Calculated properties

PrScOS2 (P4/nmm) | DFT-PBEsol | DOS within ~0.2 eV of E_F: 1.553 states/eV per atom | spin polarization around the Fermi energy: 93.42 % | largest on-site spin moment: 1.703 μ_B
AuIn2 (I4/mcm) | DFT-r2SCAN | DOS within ~0.2 eV of E_F: 0.366 states/eV per atom
AuGeBi (P3m1) | DFT-PBEsol | DOS within ~0.2 eV of E_F: 0.432 states/eV per atom | average v_F: 8.532 10⁵ m/s
Ru2AgNiAl4 (P4mm) | AM05 | DOS within ~0.2 eV of E_F: 0.511 states/eV per atom